Calculated properties

Formula	Theory	Remark	Result
cubic titanium nickel tin (110)/half-Heusler ZrCoBi (110)	r2SCAN+rVV10 with HSE06 band edges	-	valence offset (film less substrate) 0.277 eV; conduction offset (film less substrate) -0.423 eV
cubic LuRh2 (111) with a tetragonal titanium aluminide (001) overlayer	r2SCAN+rVV10	-	work of separation 5.17 J/m²; shortest distance across 2.30 Å; contact potential -0.566 eV
rock-salt magnesium oxide (100) with a rutile ruthenium dioxide (110) overlayer	r2SCAN+rVV10	this method failed a lab check: work of separation	work of separation 0.747 J/m²
cubic strontium oxide (100) with a rutile iridium oxide (110) overlayer	r2SCAN+rVV10	this method failed a lab check: work of separation	work of separation 1.25 J/m²
trigonal silica (01-11) covered by tetragonal copper dialuminide (110)	r2SCAN+rVV10 with HSE06 band edges	this method failed a lab check: a barrier's change between two metals on one substrate	electron barrier 3.02 eV; hole barrier 4.85 eV
SiH on phosphorene	r2SCAN+rVV10 with HSE06 band edges	-	electron barrier from the lower sheet into the upper 1.21 eV
monolayer cadmium iodide stacked on monolayer hafnium disulfide	r2SCAN+rVV10	-	binding energy 11.4 meV/Å²; spacing 3.57 Å; interface dipole -0.0841 eV
monolayer ZrSSe stacked on monolayer tungsten diselenide	HSE06 with r2SCAN's spin-orbit shift	-	computed lower sheet's gap 1.72 eV; computed upper sheet's gap 1.38 eV